Within r2SCAN+rVV10, monoclinic (P21/c) Hf0.5Zr0.5O2 with Si on 6.25% of the cation sites and Ce on 6.25% of the cation sites (stress-free, one quasi-random Hf14Zr14Si2Ce2O64 cell) (remark: the monoclinic phase is strongly distorted) is found to have a monoclinic angle of 98.1 degrees and a volume per cation site of 35.03 Å³.
Within HSE06 hybrid DFT, a defect pair of a native oxygen interstitial and a native oxygen interstitial (O_i–O_i) in ferroelectric orthorhombic HfO2 (charge -1, spin 1/2, about C1 symmetry, nucleus: O with 3 Hf at 2.03 to 2.29 Å, 4.03 Å from the atom with the most spin) (remark: this charge is never the stable one; the electron may be partly the host's own) is found to have an isotropic ¹⁷O hyperfine coupling a of -4.23 MHz, an axial ¹⁷O hyperfine coupling b (A∥ = a + 2b) of -4.55 MHz, a quadrupole coupling eQVzz/h of ¹⁷O of 1.99 MHz, a field-gradient asymmetry η of 0.29, a net spin on the atom (in its Voronoi cell) of 0.025 electrons and a net s spin on the atom (in its PAW sphere) of 0.001 electrons.
Within r2SCAN meta-GGA, an In atom (bonded to 6 O; 2.80 Å from the defect) at an O vacancy holding two H (charge 0; as two H on metals; the missing O was bonded to 3 In and 1 Zn; nearest metals In at 2.0 Å, Zn at 2.3 Å, In at 2.5 Å, In at 2.5 Å and Zn at 2.6 Å) in amorphous phase of In-Ga-Zn-O with 2:1:3 cation stoichiometry (remark: such values missed their lab check, which had only other elements; a learned potential made the glass) is found to have a quadrupole coupling C_Q of ¹¹⁵In of -212 MHz and a field-gradient asymmetry η of 0.53.
*AlH2(CH3) → *AlH(CH3) + *H on NiAl(100) (Al-terminated) was studied in optB88-vdW//rev-vdW-DF2 (remark: this method puts whole depositions too far uphill), where its reaction energy (each species adsorbed separately) equals -0.16 eV.
V_O–2H complex near the interface of a-La2O3 on a-SiO2 (6.0 Å into the amorphous SiO2 from interface 1) was studied in HSE06 hybrid DFT (remark: one site in one model; not checked against measurements), where its binding energy (positive if bound) relative to 2 free H atoms (charge +1 before and after) equals 4.79 eV, its binding energy (positive if bound) relative to 2 free H atoms (charge 0 before and after) equals 5.66 eV, its binding energy (positive if bound) relative to 2 free H atoms (Fermi level at mid-gap of amorphous La2O3) equals 5.66 eV and its binding energy (positive if bound) relative to 2 free H atoms (Fermi level at the CBM of amorphous La2O3) equals 5.66 eV.
Within HISS, antimony substituting for yttrium (SbY) in cubic Y2O3 (#206) (on the Y site with 6 O neighbours at a mean 2.28 Å, net spin 0 μB at charge 0 and 1 μB at charge -1, in a metastable form at charge -1) (remark: one charge is never the lowest (negative U); from an extrapolated curve; such values missed their lab check) is found to have a relaxation energy (charge -1, from the geometry of charge 0) of 2.09 eV and a Huang Rhys factor (charge -1, from the geometry of charge 0) of 88.
A defect pair of boron substituting for carbon and arsenic substituting for silicon (BC–AsSi) in 4H-SiC (4H polytype, charge +1, spin 1/2, on the quasi-cubic site of C and the quasi-cubic site of Si, about C1 symmetry, nucleus: B with 3 Si at 1.93 to 2.00 Å and 1 As at 1.94 Å, part of the defect and with the most spin) was studied in DD-PBE0 on HSE06 geometries (remark: probably depends on the cell's size), where its isotropic ¹¹B hyperfine coupling a equals 8.71 MHz, its axial ¹¹B hyperfine coupling b (A∥ = a + 2b) equals 19.1 MHz, its quadrupole coupling eQVzz/h of ¹¹B equals -1.48 MHz and its net spin on the atom (in its Voronoi cell) equals 0.260 electrons.
A Si dangling bond (backed by two Si and one Ge, a centre of the Pb family) with added SH near the interface of SiO2/Si0.75Ge0.25(001) strained to Si (0.9 Å into the Si0.75Ge0.25 from interface 1) was studied in r2SCAN meta-GGA (remark: one site in one model; its depth differs with its charge; this method missed its lab check), where its S-H bond length (charge state 0) equals 1.346 Å, its harmonic S-H stretch wavenumber (charge state 0) equals 2651 cm-1, its anharmonic S-H stretch wavenumber (charge state 0) equals 2555 cm-1, its harmonic S-D stretch wavenumber (charge state 0) equals 1904 cm-1 and its anharmonic S-D stretch wavenumber (charge state 0) equals 1854 cm-1.
A Ga atom (bonded to 4 O at 1.81 to 1.89 Å; 2.2 Å from the defect's centre; 4.4 Å into the amorphous InGaZnO4 from the interface) at a Ga vacancy with added 2 H (charge -1; 2.4 Å into the amorphous InGaZnO4 from the interface) in a stack of amorphous InGaZnO4 with an amorphous SiO2 overlayer was studied in HSE06 ΔSCF (remark: atoms' shifts narrowly missed their lab check; one small model of the interface; includes a wider rearrangement of the stack; atoms move off their sites), where its core-level Ga 2p binding-energy shift (relative to the same atom without the defect) equals -0.06 eV.
Within r2SCAN meta-GGA, SrF2 (#225) (fluorite-type structure, in shear on (001) along [100], other stresses relaxed) (remark: past the first instability in r2SCAN) is found to have a true shear stress (at 49% shear strain) of 9.62 GPa.
Within HSE06 hybrid DFT, a defect pair of boron substituting for silicon and aluminum substituting for silicon (BSi–AlSi) in sinoite (Si2N2O) (charge 0, spin 1, about C1 symmetry, nucleus: Al with 1 O at 1.70 Å and 3 N at 1.81 to 1.93 Å, part of the defect, 1.93 Å from the atom with the most spin) (remark: the isotropic part lacks core polarization) is found to have a principal ²⁷Al hyperfine value (smallest in size) of -11.7 MHz, a principal ²⁷Al hyperfine value (middle in size) of -12.6 MHz and a principal ²⁷Al hyperfine value (largest in size) of -13.0 MHz.
An O atom (bonded to 2 In and 3 Zn; 3.40 Å from the defect) at an O vacancy (charge 0; the missing O was bonded to 1 In and 3 Zn; nearest metals Zn at 1.6 Å, Zn at 1.8 Å, Zn at 1.8 Å, In at 2.6 Å and Zn at 3.1 Å) in amorphous indium-zinc oxide (1:3 In:Zn) was studied in HSE06 on r2SCAN geometries (remark: such values missed their lab check; a learned potential made the glass), where its quadrupole coupling C_Q of ¹⁷O equals -1.82 MHz.